Crystal	System	Functional	Remark	Result
amorphous AlN	reaction Al-N + HBr → Al-Br + H-N of one molecule with one Al-N bond, at one 1.84 Å bond picked for a low transition state and for a low product, with the attacked Al bonded to 4 N, and the leaving N to 3 Al at angles of 104° and 120° to the bond, before the molecule comes	r2SCAN+rVV10	a learned potential made the glass	Bader charge of the attacked Al 2.41 e; Bader charge of the leaving N -2.33 e
a-Al₂O₃	reaction Al-O + HBr → Al-Br + H-O of one molecule with one Al-O bond, after reaction at one 1.88 Å bond chosen for a low-lying TS, a site with 5 O neighbors on the attacked Al and 3 Al on the leaving O, at 94° and 131° to the bond	r2SCAN+rVV10	a learned potential made the glass; other bonds change too; the molecule falls apart with no barrier; the attacked bond doesn't fully break	Bader charge of the attacked Al 2.50 e; Bader charge of the leaving O -1.53 e; Bader charge of the molecule's Br -0.79 e; Bader charge of the transferred H 0.64 e
amorphous Al2SiO5	reaction Al-O + HF → Al-F + H-O of one molecule with one Al-O bond, at one 1.8 Å bond picked as typical, with the attacked Al bonded to 4 O, and the leaving O to 1 Si and 2 Al at angles of 92° and 138° to the bond, in the product	r2SCAN+rVV10	a learned potential made the glass	Bader charge of the attacked Al 2.50 e; Bader charge of the leaving O -1.54 e; Bader charge of the molecule's F -0.88 e; Bader charge of the transferred H 0.67 e